compound, space group, case, theory, remark, result, lab value
Ti₂TaVC₄, C2/m, -, LAK, -, DOS near EF (about ±0.2 eV) 0.347 states/eV per atom, -
InAlN2, P3m1, P3m1 order with 38% unlike pairs, HSE06, doubtful: it includes the strain energy of another functional's geometry, energy per atom referenced to the P3m1-ordered phase with 25% unlike pairs -0.099 meV per atom, -
CaSbSe₃, R3̄, -, PET-OMAD-S+D3(BJ) (machine-learned potential), -, average volume per atom 27 A^3/atom, -
In₂Ga₂SSe₃, P3m1, "ε_biax = -1.5% in the (0001) plane, all other strains zero", PET-OMat-S+D3(BJ) (machine-learned potential), -, E_strained − E_unstrained 3.937 meV per atom; ⟨σ∥⟩ (tension positive) -1.694 GPa, -
KAsCO, R3m, -, PBEsol, doubtful: the cell is unstable against strain in DFT, stiffness matrix element C11 6.59 GPa; stiffness matrix element C12 9.09 GPa; stiffness matrix element C13 5.16 GPa; stiffness matrix element C33 10.76 GPa; stiffness matrix element C44 -16.19 GPa, -
BaAl2HfO6, R32, -, vdW-DF, -, effective mass of electrons 0.65 m₀, -
Hf5SnN6, C2/m, -, PET-OMat-S (machine-learned potential), -, GH 90.24 GPa; Hill Young's modulus EH 237.1 GPa; polycrystalline Poisson's ratio ν (Hill average) 0.313; longitudinal wave speed cL in a polycrystal 5.208 km s⁻¹; transverse elastic wave velocity in the polycrystal 2.715 km s⁻¹; Debye temperature ΘD from the average sound velocity 391.0 K, -
RbYOSe, Pmm2, keeping the RbYOS lattice, HSE06@PBE, -, computed bandgap 1.8 eV, -
ordered Sn₀.₂Si₀.₈C, P3m1, -, GFN1-xTB (tight binding), -, effective mass of electrons 0.59 m₀, -
Eu₄HgSnS₆, P3̄m1, -, PBE, -, average volume per atom 25 A^3/atom, -
carbon (C), R3̄m, "biaxial ε∥ = -1%, (0001) plane", rev-vdW-DF2, -, unit-cell parameter a 2.444 angstrom; c lattice constant 20.24 angstrom; density 2.287 g cm⁻³; average nearest-neighbour interatomic distance 1.411 angstrom; minimum distance from C to its nearest neighbors 1.411 angstrom; d_max from C to its first coordination shell 1.411 angstrom, unstrained C (phase not stated): density = 2.25 g/cm³
Al₇P₆As, R3m, -, PBEsol, -, average volume per atom 21 A^3/atom, -
La₂ScGaO₆, Fm3̄m, -, PBEsol, -, E_form -3.1 eV/atom, -
InBAsSb, Pmm2, -, PET-OMat-S (machine-learned potential), doubtful: it relaxed to a cell whose proportions differ from the given one's by over 8%; without LO-TO splitting, ω_max(Γ) 570 cm-1, -
hcp copper, -, "ε_biax = +2% in the (0001) plane, all other strains zero", PBE, -, lowest Γ-point phonon frequency excluding acoustic modes (imaginary reported as negative) 101.9 cm-1, -
ordered AlP₀.₅As₀.₅, Cm, -, GFN1-xTB (tight binding), -, lowest Γ-point phonon frequency excluding acoustic modes (imaginary reported as negative) 64.41 cm-1, -
MgZnSi₂O₆, R3, -1.2% axial strain in the [112̄0] direction, HSE06, -, computed bandgap 6.7 eV, -
IrRh, P4/mmm, -, r2SCAN, -, DOS near EF (about ±0.2 eV) 1.098 states/eV per atom; avg. Fermi velocity vF 6.245 10⁵ m/s, -
RuCo₂NiSi₈, P2/m, "biaxial ε∥ = -3.6%, (100) plane", r2SCAN, -, computed bandgap 0.0 eV, -
hcp Sn, P63/mmc, at 3 GPa, BLYP, -, DOS near EF (about ±0.2 eV) 0.560 states/eV per atom, -
InB₇N₈, Cmm2, P = 4 GPa, r2SCAN+rVV10, doubtful, hole effective mass (harmonic mean over directions) 0.692 m₀, -
Pt₂Ga₃, P3̄m1, keeping the Pt₂Al₃ lattice, PBE, -, computed bandgap 0.0 eV, -
Mg₄SnSiO₈, P2/m, P = 12 GPa, HSE06@PBE, -, computed bandgap 5.6 eV, -
Cu₃CSe, Pmmm, -, PET-OMAD-S (machine-learned potential), -, average volume per atom 13 A^3/atom, -